Calculated properties

[r2SCAN] LiSrCeS3 (Pnma): volume = 22.5 Å³ per atom
[r2SCAN] KPt2F11 (Ibam): volume = 17.1 Å³ per atom